Calculated properties

Compound & Case & Method & Remark & ν̃_harm [cm^-1] \\
\hline
α-cristobalite SiO2(101) with 4.9 single silanols per nm² & band of the O-H stretch of weakly hydrogen-bonded OH bonded to Si (the lower in wavenumber of 2 such; one mode per cell) at the reacting site before the step O-H* + Ru(EtCp)(dmpd) → O-Ru(EtCp)* + Hdmpd (dmpd = 2,4-dimethylpentadienyl), 1.6 nm² cell & rev-vdW-DF2 & such values missed their lab check in r2SCAN+rVV10 & 3540 \\